Calculated properties

LDA (VWN) predicts that TaNbV4 in F-43m has a N(E) within ~0.2 eV of E_F of 1.478 states/eV per atom. PW91 gives MoGaAs in I4mm (+1.6% biaxial strain in the (110) plane) a N(E) within ~0.2 eV of E_F of 0.236 states/eV per atom and a mean magnitude of the group velocity on the Fermi surface of 3.566 10⁵ m/s. DFT-LDA gives Zn6SiGeO2 in Imm2 a N(E) within ~0.2 eV of E_F of 0.222 states/eV per atom. PW91 gives LuMg3 in Pm-3m a N(E) within ~0.2 eV of E_F of 0.798 states/eV per atom and a mean magnitude of the group velocity on the Fermi surface of 5.185 10⁵ m/s. LDA (VWN) gives ZrTiCr2N4 in P2/m a N(E) within ~0.2 eV of E_F of 0.314 states/eV per atom, a spin polarization around the Fermi energy of -40.52 % and a largest on-site spin moment of 2.014 Bohr magnetons. vdW-DF2 predicts that ZrTiN2 in P4/mmm has a N(E) within ~0.2 eV of E_F of 0.429 states/eV per atom and a mean magnitude of the group velocity on the Fermi surface of 7.007 10⁵ m/s. GGA-PBE gives B2 YZn in Pm-3m a N(E) within ~0.2 eV of E_F of 1.124 states/eV per atom and a mean magnitude of the group velocity on the Fermi surface of 3.084 10⁵ m/s. GGA-PBEsol gives AuInS2 in P3m1 a N(E) within ~0.2 eV of E_F of 0.178 states/eV per atom. vdW-DF-C09 gives TiCu in P3m1 (on the lattice of AlCu) a N(E) within ~0.2 eV of E_F of 0.945 states/eV per atom. PBE+D3 gives β-Sn (+2% biaxial strain parallel to (001)) a N(E) within ~0.2 eV of E_F of 0.484 states/eV per atom and a mean magnitude of the group velocity on the Fermi surface of 12.63 10⁵ m/s. r2SCAN+D3(BJ) predicts that TiSeS in P3m1 (remark: doubtful) has a N(E) within ~0.2 eV of E_F of 0.136 states/eV per atom. DFT-LDA gives PtPdNi2Si4 in Pm (+1.6% equibiaxial strain in (001), other strain components zero) a N(E) within ~0.2 eV of E_F of 0.256 states/eV per atom, a ΔE vs. the undeformed cell of 8.725 meV/atom and an average in-plane normal stress (+ tensile, − compressive) of 6.322 GPa. BLYP gives IrNiGeSi in Pmc21 (-1.5% strain along the [010] axis, no transverse cell relaxation) a N(E) within ~0.2 eV of E_F of 0.340 states/eV per atom. r²SCAN predicts that Al4SbN3 in Cm has a N(E) within ~0.2 eV of E_F of 0.234 states/eV per atom. r²SCAN gives BiVTe4 in P-6m2 a N(E) within ~0.2 eV of E_F of 0.461 states/eV per atom, a spin polarization around the Fermi energy of 20.76 % and a largest on-site spin moment of 1.342 Bohr magnetons. DFT-LDA gives rhombohedral Sb (2 GPa) (remark: doubtful) a N(E) within ~0.2 eV of E_F of 0.078 states/eV per atom. r²SCAN predicts that In3Pb in Cmmm has a N(E) within ~0.2 eV of E_F of 0.414 states/eV per atom, a mean magnitude of the group velocity on the Fermi surface of 11.47 10⁵ m/s, a Hill shear modulus of 5.00 GPa, a Young's modulus (Voigt–Reuss–Hill average) of 14.42 GPa, an isotropic Poisson ratio (VRH) of 0.443 and a speed of sound (longitudinal, polycrystalline) of 2.422 km s⁻¹. GGA-PBEsol gives an isolated sheet of VWTe4 a N(E) within ~0.2 eV of E_F of 0.587 states/eV per atom, a spin polarization around the Fermi energy of -20.92 % and a largest on-site spin moment of 0.439 Bohr magnetons. rVV10 predicts that SrRuO3 in I4/mcm (-3% biaxial strain in the (001) plane) has a N(E) within ~0.2 eV of E_F of 0.462 states/eV per atom, a spin polarization around the Fermi energy of -16.67 % and a largest on-site spin moment of 1.257 Bohr magnetons. Experimentally, unstrained SrRuO3 (perovskite, Pnma) has an ordered moment of 1.4 μB (for Ru, neutron diffraction). SCAN predicts that Ge2SbGaTe5 in P3m1 has a N(E) within ~0.2 eV of E_F of 0.276 states/eV per atom. revTPSS gives In2O2Te in I4/mmm (in the Bi2O2Te lattice) a N(E) within ~0.2 eV of E_F of 0.399 states/eV per atom. r²SCAN gives TiHf2NbC4 in C2/m (+0.8% biaxial strain in the (100) plane) a N(E) within ~0.2 eV of E_F of 0.214 states/eV per atom, a ΔE vs. the undeformed cell of 2.722 meV/atom and an average in-plane normal stress (+ tensile, − compressive) of 4.623 GPa. r2SCAN+rVV10 predicts that VTeF2 in P4/mmm (remark: not the ground state) has a N(E) within ~0.2 eV of E_F of 0.604 states/eV per atom, a mean magnitude of the group velocity on the Fermi surface of 3.523 10⁵ m/s, a spin polarization around the Fermi energy of 54.33 % and a largest on-site spin moment of 1.995 Bohr magnetons. GGA-PBE gives TiNi austenite a N(E) within ~0.2 eV of E_F of 1.414 states/eV per atom and a mean magnitude of the group velocity on the Fermi surface of 3.348 10⁵ m/s. GGA-PBE predicts that hcp Fe (+0.5% biaxial strain parallel to (0001)) has a N(E) within ~0.2 eV of E_F of 1.193 states/eV per atom and a mean magnitude of the group velocity on the Fermi surface of 3.744 10⁵ m/s. r²SCAN predicts that Y2In in P63/mmc has a N(E) within ~0.2 eV of E_F of 1.181 states/eV per atom. GGA-PBE predicts that TaVSe5 in I4mm (4 GPa) has a N(E) within ~0.2 eV of E_F of 0.606 states/eV per atom. PBE+D3(BJ) gives WTiS3Te in P3m1 a N(E) within ~0.2 eV of E_F of 0.338 states/eV per atom and a largest on-site spin moment of 0.064 Bohr magnetons. RPBE predicts that NiCoIn in P63/mmc has a N(E) within ~0.2 eV of E_F of 1.361 states/eV per atom, a spin polarization around the Fermi energy of -59.89 % and a largest on-site spin moment of 1.204 Bohr magnetons. DFT-LDA predicts that CuCl2 in P21/c (remark: doubtful: it relaxed to a cell whose proportions differ from the given one's by over 8%) has a N(E) within ~0.2 eV of E_F of 1.087 states/eV per atom. GGA-PBEsol predicts that BaPbNb2O6 in P4mm (+2% biaxial strain in the (001) plane, other dimensions held) has a N(E) within ~0.2 eV of E_F of 0.302 states/eV per atom and an average in-plane normal stress (+ tensile, − compressive) of 7.431 GPa. r²SCAN gives TaNb2CN2 in Imm2 (-1.5% biaxial strain parallel to (001)) a N(E) within ~0.2 eV of E_F of 0.246 states/eV per atom, a ΔE vs. the undeformed cell of 9.443 meV/atom and an average in-plane normal stress (+ tensile, − compressive) of -9.265 GPa.